{"formula": "Ag at an Ta site in a-Ta₄N", "case": "average over sites", "xc": "PBEsol on r2SCAN geometries", "remark": "not checked against measurements; a learned potential made the glass", "E_sub with μ_Ag and μ_Ta set to the bulk elements [eV]": 1.72}
{"formula": "Sb in place of one Pt atom 4.6 Å below the Pt(111) surface", "xc": "r2SCAN+rVV10 on rescaled rev-vdW-DF2 geometries", "remark": "the same calculation in rev-vdW-DF2 missed its lab check on pure metals", "energy change on replacing one platinum atom with antimony drawn from gaseous SbH₃ less 3/2 H₂, the removed atom going to solid platinum [eV]": -2.14}
{"formula": "one ruthenium atom incorporated on the cobalt sublattice of CoSi₂ at 3.8 Å below the Co/Si-terminated (110) face", "xc": "r2SCAN+rVV10 on rescaled rev-vdW-DF2 geometries", "remark": "the same calculation in rev-vdW-DF2 missed its lab check on pure metals", "substitution energy of Ru for Co relative to solid Ru and ferromagnetic bulk Co [eV]": 0.71}
{"formula": "substitutional Ga at the Ni site 4.2 Å below the Al/Ni-terminated NiAl(110) surface", "xc": "RPBE on rescaled rev-vdW-DF2 geometries", "remark": "the same calculation in rev-vdW-DF2 missed its lab check on pure metals", "substitution energy ΔE_sub (Ga source: GaH₃ gas minus 3/2 H₂, Ni sink: bulk ferromagnetic Ni) [eV]": 0.70}
{"formula": "Sb at an Ti site in a-Ti₄₂C₁₇N₄₁", "case": "average over sites", "xc": "PBEsol on r2SCAN geometries", "remark": "not checked against measurements; a learned potential made the glass", "E_sub with μ_Sb and μ_Ti set to the bulk elements [eV]": 5.79}
{"formula": "C in place of one Si atom 0.4 Å below the Si-terminated TaSi2(10-12) surface", "case": "C relaxes off the site", "xc": "RPBE on rescaled rev-vdW-DF2 geometries", "remark": "the same calculation in rev-vdW-DF2 missed its lab check on pure metals", "substitution energy E_subst with CH₄ gas minus 2 H₂ as the C source and solid Si as the Si sink [eV]": 3.42, "energy change on moving the impurity to this site from an equivalent site 4.2 Å below the surface [eV]": -1.15}
{"formula": "C in place of one Ru atom 1.3 Å below the Al-terminated RuAl(100) surface", "case": "C relaxes off the site", "xc": "BEEF-vdW on rescaled rev-vdW-DF2 geometries", "remark": "the same calculation in rev-vdW-DF2 missed its lab check on pure metals", "substitution energy E_subst with CH₄ gas minus 2 H₂ as the C source and solid Ru as the Ru sink [eV]": 4.05, "energy change on moving the impurity to this site from an equivalent site 4.3 Å below the surface [eV]": -0.15}
{"formula": "Zn_Al in Al₃Ti(110) (Al termination, depth 5.4 Å)", "xc": "r2SCAN+rVV10 on rescaled rev-vdW-DF2 geometries", "remark": "the same calculation in rev-vdW-DF2 missed its lab check on pure metals", "ΔE_sub (Zn from Zn(s), Al to Al(s)) [eV]": 0.53}
{"formula": "Ru substituting for one Rh atom at a depth of 1.8 Å in Rh(100)", "xc": "rev-vdW-DF2", "remark": "this method missed its lab check on pure metals", "ΔE_sub (Ru from Ru(s), Rh to Rh(s)) [eV]": -0.07, "energy change on moving the impurity to this site from an equivalent site 3.7 Å below the surface [eV]": -0.13}
{"formula": "S substituting for one Cu atom at a depth of 3.6 Å in Cu(100)", "xc": "r2SCAN+rVV10 on rescaled rev-vdW-DF2 geometries", "remark": "the same calculation in rev-vdW-DF2 missed its lab check on pure metals", "substitution energy ΔE_sub (S reservoir: H₂S gas minus H₂, Cu reservoir: solid Cu) [eV]": 0.79, "energy change on moving the impurity to this site from an equivalent site 5.4 Å below the surface [eV]": 0.13}
{"formula": "Ti in place of one Si atom in the top plane of the Ru/Si-terminated CsCl-type RuSi(110) surface", "xc": "BEEF-vdW on rescaled rev-vdW-DF2 geometries", "remark": "the same calculation in rev-vdW-DF2 missed its lab check on pure metals", "ΔE_sub (Ti from Ti(s), Si to Si(s)) [eV]": -0.41, "energy change on moving the impurity to this site from an equivalent site 4.2 Å below the surface [eV]": 0.50}
{"formula": "N in place of one Si atom 4.1 Å below the Si-terminated NbSi2(10-12) surface", "case": "N relaxes off the site", "xc": "BEEF-vdW on rescaled rev-vdW-DF2 geometries", "remark": "the same calculation in rev-vdW-DF2 missed its lab check on pure metals", "energy change on replacing one silicon atom with nitrogen drawn from gaseous NH₃ less 3/2 H₂, the removed atom going to solid silicon [eV]": 3.28}
{"formula": "Ge_Ir in IrSi(011) (Si-terminated, site depth 0.8 Å)", "case": "cell edges b₀ < a₀ < c₀, Ge sits off the site in the optimized structure", "xc": "rev-vdW-DF2", "remark": "this method missed its lab check on pure metals; metastable, as the impurity lies lower away from the site", "ΔE_sub (Ge from Ge(s), Ir to Ir(s)) [eV]": 0.65}
{"formula": "single In-for-Si substitution in the terminating Ni/Si plane of NiSi(111)", "case": "lattice constants ordered b < a < c", "xc": "RPBE on rescaled rev-vdW-DF2 geometries", "remark": "the same calculation in rev-vdW-DF2 missed its lab check on pure metals", "energy change on replacing one silicon atom with indium drawn from gaseous InH₃ less 3/2 H₂, the removed atom going to solid silicon [eV]": -1.66, "energy change on moving the impurity to this site from an equivalent site 4.9 Å below the surface [eV]": -1.28}
{"formula": "substitutional B on one Si site 0.5 Å below the Si-terminated (112) surface of tetragonal MoSi₂", "xc": "r2SCAN+rVV10 on rescaled rev-vdW-DF2 geometries", "remark": "the same calculation in rev-vdW-DF2 missed its lab check on pure metals", "energy change on replacing one silicon atom with boron drawn from gaseous BH₃ less 3/2 H₂, the removed atom going to solid silicon [eV]": -0.31, "energy change on moving the impurity to this site from an equivalent site 4.4 Å below the surface [eV]": -1.18}
{"formula": "one antimony atom incorporated on the cobalt sublattice of CoSi at 0.1 Å below the Co/Si-terminated (100) face", "case": "Sb does not stay on-site when relaxed", "xc": "BEEF-vdW on rescaled rev-vdW-DF2 geometries", "remark": "the same calculation in rev-vdW-DF2 missed its lab check on pure metals; the clean slab may be magnetic; metastable, as the impurity lies lower away from the site", "substitution energy ΔE_sub (Sb source: SbH₃ gas minus 3/2 H₂, Co sink: bulk ferromagnetic Co) [eV]": -0.93}
{"formula": "Pt in place of one Ru atom in the top plane of the Ru(0001) surface", "xc": "RPBE on rescaled rev-vdW-DF2 geometries", "remark": "the same calculation in rev-vdW-DF2 missed its lab check on pure metals", "ΔE_sub (Pt from Pt(s), Ru to Ru(s)) [eV]": -0.66, "energy change on moving the impurity to this site from an equivalent site 4.2 Å below the surface [eV]": -0.60}
{"formula": "Rh at an Nb site in a-Ni₆₀Nb₄₀", "case": "average over sites", "xc": "r2SCAN meta-GGA", "remark": "not checked against measurements; a learned potential made the glass; only 2 sites gave a value", "E_sub with μ_Rh and μ_Nb set to the bulk elements [eV]": -0.34}
{"formula": "Sb substituting for one Ir atom at a depth of 1.8 Å in Ir(100)", "xc": "r2SCAN+rVV10 on rescaled rev-vdW-DF2 geometries", "remark": "the same calculation in rev-vdW-DF2 missed its lab check on pure metals; the real surface reconstructs, unlike this one; metastable, as the impurity lies over 1 eV lower away from the site", "energy change on replacing one iridium atom with antimony drawn from gaseous SbH₃ less 3/2 H₂, the removed atom going to solid iridium [eV]": -0.26, "energy change on moving the impurity to this site from an equivalent site 3.8 Å below the surface [eV]": -0.09}
{"formula": "one magnesium atom incorporated on the aluminum sublattice of IrAl at 2.2 Å below the Al/Ir-terminated (110) face", "xc": "RPBE on rescaled rev-vdW-DF2 geometries", "remark": "the same calculation in rev-vdW-DF2 missed its lab check on pure metals", "ΔE_sub (Mg from Mg(s), Al to Al(s)) [eV]": 1.08, "energy change on moving the impurity to this site from an equivalent site 4.4 Å below the surface [eV]": 0.27}
{"formula": "Br substituting for one W atom at a depth of 4.4 Å in W(110)", "xc": "RPBE on rescaled rev-vdW-DF2 geometries", "remark": "the same calculation in rev-vdW-DF2 missed its lab check on pure metals", "formation energy of substitutional Br on the W site relative to HBr(g) − 1/2 H₂(g) and W(s) [eV]": 5.50}
{"formula": "N_Cu defect 3.5 Å beneath the Al-terminated (001) surface of θ-CuAl₂", "case": "N does not stay on-site when relaxed", "xc": "BEEF-vdW on rescaled rev-vdW-DF2 geometries", "remark": "the same calculation in rev-vdW-DF2 missed its lab check on pure metals; metastable, as the impurity lies lower away from the site", "energy change on replacing one copper atom with nitrogen drawn from gaseous NH₃ less 3/2 H₂, the removed atom going to solid copper [eV]": 1.25}
{"formula": "Ni in place of one W atom 5.1 Å below the Si-terminated tetragonal WSi2(112) surface", "xc": "r2SCAN+rVV10 on rescaled rev-vdW-DF2 geometries", "remark": "the same calculation in rev-vdW-DF2 missed its lab check on pure metals", "Ni-for-W replacement energy (reference states: ferromagnetic solid for Ni, elemental solid for W) [eV]": 1.58}
{"formula": "Cu_Ta in Al₃Ta(110) (Al-terminated, site depth 4.0 Å)", "xc": "rev-vdW-DF2", "remark": "this method missed its lab check on pure metals", "ΔE_sub (Cu from Cu(s), Ta to Ta(s)) [eV]": 1.47}
{"formula": "Sn_Ni substitutional defect 4.4 Å beneath the Ni-terminated (100) surface of δ-Ni₂Si", "case": "lattice constants ordered b < a < c", "xc": "RPBE on rescaled rev-vdW-DF2 geometries", "remark": "the same calculation in rev-vdW-DF2 missed its lab check on pure metals; the clean slab may be magnetic", "substitution energy (Sn taken from solid α-Sn, Ni returned to ferromagnetic solid Ni) [eV]": 3.04}
{"formula": "Ag substituting for one Nb atom at a depth of 2.2 Å in Nb(110)", "xc": "RPBE on rescaled rev-vdW-DF2 geometries", "remark": "the same calculation in rev-vdW-DF2 missed its lab check on pure metals", "ΔE_sub (Ag from Ag(s), Nb to Nb(s)) [eV]": 1.10, "energy change on moving the impurity to this site from an equivalent site 4.6 Å below the surface [eV]": 0.53}
{"formula": "S substituting for one Ti atom at a depth of 4.2 Å in Al-terminated γ-TiAl(110)", "case": "orientation given in four-atom-cell notation", "xc": "rev-vdW-DF2", "remark": "this method missed its lab check on pure metals", "substitution energy ΔE_sub (S reservoir: H₂S gas minus H₂, Ti reservoir: solid Ti) [eV]": -0.02}
{"formula": "C in place of one Rh atom 0.5 Å below the Si-terminated MnP-type RhSi(011) surface", "case": "axes b < a < c, C relaxes off the site", "xc": "r2SCAN+rVV10 on rescaled rev-vdW-DF2 geometries", "remark": "the same calculation in rev-vdW-DF2 missed its lab check on pure metals", "substitution energy E_subst with CH₄ gas minus 2 H₂ as the C source and solid Rh as the Rh sink [eV]": 5.09}
{"formula": "Si at an Ta site in a-Cu₅₀Ta₅₀", "case": "average over sites", "xc": "PBEsol on r2SCAN geometries", "remark": "not checked against measurements; a learned potential made the glass; only 2 sites gave a value", "E_sub with μ_Si and μ_Ta set to the bulk elements [eV]": -0.70}
{"formula": "C substituting for one Mo atom 2.3 Å beneath the stepped Mo(321) surface", "case": "C does not stay on-site when relaxed", "xc": "BEEF-vdW on rescaled rev-vdW-DF2 geometries", "remark": "the same calculation in rev-vdW-DF2 missed its lab check on pure metals; a host atom moved far off its site", "substitution energy E_subst with CH₄ gas minus 2 H₂ as the C source and solid Mo as the Mo sink [eV]": 2.30, "energy change on moving the impurity to this site from an equivalent site 4.0 Å below the surface [eV]": -1.59}
{"formula": "Nb_Ni in NiSi₂(111) (Si-terminated, site depth 0.7 Å)", "xc": "rev-vdW-DF2", "remark": "this method missed its lab check on pure metals", "substitution energy of Nb for Ni relative to solid Nb and ferromagnetic bulk Ni [eV]": 1.50}
{"formula": "Ti on Ta's site in amorphous Ta4N", "case": "mean over sites", "xc": "RPBE on r2SCAN geometries", "remark": "not checked against measurements; a learned potential made the glass", "E_sub with μ_Ti and μ_Ta set to the bulk elements [eV]": -0.52}